niobium-doped c-SrTiO3 (Pm-3m) (Nb on 12.5% of Ti sites, 2.1×10²¹ Nb atoms per cm³) (without spin-orbit coupling, periodic arrangement of neutral dopant atoms, undoped bulk r2SCAN cell dimensions) was studied in DFT-r2SCAN (remark: not checked against measurements; forms that distort the whole host were lower), where its Ev(doped) − Ev(undoped) for the lowest sublevel of the split edge equals -0.307 eV, its share of the valence-band-edge spectral weight in the lowest split level equals 27 %, its energy of the second-lowest VBM-derived level in the doped crystal relative to the undoped VBM equals -0.113 eV and its share of the valence-band-edge spectral weight in the second-lowest split level equals 73 %.